| formula | symmetry | system | measured | theory | remark | result |
|---|---|---|---|---|---|---|
| rock-salt SrO | Fm-3m, No. 225 | pressurized to 12 GPa | SrO (Fm-3m) at ambient pressure: band gap 5.8 eV | HSE06@PBE | - | calculated VBM–CBM gap 4.95 eV |
| NaLaGeO4 | P4/nmm | on the lattice of NaLaHfO4 | - | PET-OMat-S (machine-learned potential) | without LO-TO splitting | highest optical phonon frequency at Γ 737 cm^-1 |
| trigonal Zr2VC2N | P-3m1, No. 164 | - | - | r²SCAN | - | ρλ along the c-axis 41.51 10⁻¹⁶ Ω m² |
| rhombohedral Pb3Hg2S3Te2 | R3m, No. 160 | - | - | vdW-DF | - | calculated smallest direct gap 0.758 eV |
| B12AsP | R3m | - | - | HSE | doubtful: it includes the strain energy of another functional's geometry | enthalpy of mixing ΔH_mix from the R-3m end members B6P and B6As 4.163 meV per atom |
| tetragonal ScMnAsO | P4/nmm, No. 129 | - | - | CHGNet 0.3.0 (machine-learned potential) | - | lowest optical-branch frequency at the BZ center (negative for an imaginary mode) -41.55 cm^-1 |
| tetragonal LaMgPtGe2 | I-4m2, No. 119 | - | - | PET-OMat-S (machine-learned potential) | - | formation enthalpy -0.82 eV per atom |
| In2S2Se | Immm | - | - | GGA-PBEsol | - | volume per atom 24.3 A^3/atom |
| orthorhombic MgSi | Cmcm, No. 63 | - | - | GGA-PBEsol | - | EPC constant λ 0.536; electron mean free path λ (300 K) 8.606 nm |
| hexagonal Na3As | P63/mmc, No. 194 | - | - | HSE | - | calculated VBM–CBM gap 0.77 eV |
| chalcopyrite CuAlS2 | I-42d | -1.5% biaxial strain in the (110) plane | - | GGA-PBEsol | - | lowest optical-branch frequency at the BZ center (negative for an imaginary mode) 77.22 cm^-1 |
| tetragonal Cs2ThCl5I | I4mm, No. 107 | - | - | r²SCAN | - | volume per atom 38.6 A^3/atom |
| orthorhombic Cd5S2Te3 | Imm2, No. 44 | - | - | r²SCAN | - | volume per atom 30.9 A^3/atom |
| cubic MgCuPtAl | F-43m, No. 216 | - | - | GGA-PBEsol | - | DOS within ~0.2 eV of EF 0.290 states/eV per atom; mean carrier speed at the Fermi energy 10.70 10⁵ m/s; VRH shear modulus G 44.94 GPa; Young's modulus (Voigt–Reuss–Hill average) 121.4 GPa; elastic stiffness constant C11 158.3 GPa; elastic stiffness constant C12 124.2 GPa |
| trigonal V4CN | P-3m1, No. 164 | - | - | HSE | - | volume per atom 10.3 A^3/atom |
| monoclinic ZrSnTe4 | P2/m, No. 10 | - | - | HSE06+D3(BJ) | doubtful | DOS within ~0.2 eV of EF 0.268 states/eV per atom |
| Rb2PbAs2 | Ibam | - | - | optB88-vdW | - | me* 0.14 mₑ |
| rhombohedral Ba2LaTaO6 | R-3, No. 148 | (0001) in-plane biaxial strain of -1% | - | r2SCAN+D3(BJ)-ATM | - | volume per atom 15.9 A^3/atom |
| CsNaLiSb | R3m | - | - | r²SCAN | - | formation enthalpy -0.59 eV per atom |
| trigonal ScHfN | P3m1, No. 156 | - | - | optB88-vdW | - | volume per atom 15.7 A^3/atom |
| tetragonal V2In | I4/mmm, No. 139 | - | - | HSE | - | volume per atom 15.7 A^3/atom |
| orthorhombic ScInO3 | Pmn21, No. 31 | - | - | GGA-PBEsol | - | mean electronic dielectric constant ε∞ 5.645; static refractive index n(0) averaged over directions 2.376 |
| tetragonal HfZrCu | I4mm, No. 107 | - | - | GGA-PBEsol | - | θD from elastic constants 296.1 K |
| LaY2In | P4/mmm | - | - | PBEsol+SOC | - | DOS within ~0.2 eV of EF 0.983 states/eV per atom |